First-principles data

Calculations on W3AlC2 (space group P63/mmc) with PET-MAD-S 1.6 (machine-learned potential) yield a formation energy of 0.08 eV per atom.
With r²SCAN+rVV10, we obtain for Al2 La1 O6 Y1 (space group P4/mmm, no. 123) (remark: doubtful: it includes the strain energy of another functional's geometry) a formation energy of -3.64 eV per atom.